Calculated properties

rMS-RPBEl gives the (10-10) surface of Mg5Bi (P-62m) (4.8 Å film) (remark: doubtful: it includes the strain energy of another functional's geometry) a surface energy σ of 0.7 J m⁻².